Computed values

Sc2GaAlN4 (C2/m, no. 12)
functional: PBEsol
total (electronic + ionic) dielectric constant: 37

Cs2RbRhF6 (R-3, no. 148)
functional: PBEsol
total (electronic + ionic) dielectric constant: 9

CsRb2At3 (P-3m1, no. 164), +0.5% biaxial strain in the (0001) plane
functional: r2SCAN
total (electronic + ionic) dielectric constant: 5

CsK3H4 (I4/mmm, no. 139)
functional: r2SCAN
total (electronic + ionic) dielectric constant: 11

RbKGaF5 (Pmmm, no. 47)
functional: PBEsol
total (electronic + ionic) dielectric constant: 7

KCuC2 (C2/m, no. 12)
functional: r2SCAN+D4
total (electronic + ionic) dielectric constant: 6

Al4PAs2Sb (P-42m, no. 111)
functional: GAM
remark: doubtful
total (electronic + ionic) dielectric constant: 12

Mg4SeTe3 (R3m, no. 160), -1.6% biaxial strain in the (0001) plane
functional: PBEsol
total (electronic + ionic) dielectric constant: 8

LaLuCu2O2Se2 (P4mm, no. 99), +1% biaxial strain in the (100) plane
functional: r2SCAN+D4
total (electronic + ionic) dielectric constant: 21

Ga5P3As2 (Imm2, no. 44)
functional: PBEsol
remark: doubtful
total (electronic + ionic) dielectric constant: 14

YAgO2 (C2/m, no. 12)
functional: PBEsol
remark: doubtful: it relaxed to a cell whose proportions differ from the given one's by over 8%
total (electronic + ionic) dielectric constant: 11

Mg4NbPN6 (Cm, no. 8), on the lattice of Mg4AsPN6
functional: PBEsol
total (electronic + ionic) dielectric constant: 10